crystal	space group	case	functional	remark	substitution energy [eV]
Se₄Ti₅	No. 87	yttrium-on-titanium substitution (12-fold site), 1/15 substitution	PET-OMat-S (machine-learned potential)	-	1.21
BiInO₄	No. 13	zinc-on-indium substitution, 1/4 substitution	DFT-PBEsol	-	2.66
Hf₃Te₂	No. 139	molybdenum-on-hafnium substitution (13-fold site), 1/15 substitution	rVV10	-	1.19
GeSi₂Sn	No. 24	phosphorus-on-silicon substitution (next to 2 Ge and 2 Si), 1/16 substitution	DFT (LDA)	doubtful: it includes the strain energy of another functional's geometry	0.30
Cu3AsTe4	Pmn21	Pb substituting for As, 1 in 4	r²SCAN+SOC	doubtful: it includes the strain energy of another functional's geometry	-0.52
Cd3HgS4	P-43m	Zn substituting for Hg, 1 in 4	DFT-PBEsol	doubtful	-1.20
potassium metatantalate	No. 221	palladium-on-tantalum substitution, 1/7 substitution	PET-OMat-S (machine-learned potential)	-	10.68
S₄Se₂SnW₂	No. 1	arsenic-on-sulfur substitution (site 4 of 4), 1/16 substitution	DFT-HSE06	doubtful: it includes the strain energy of another functional's geometry	1.56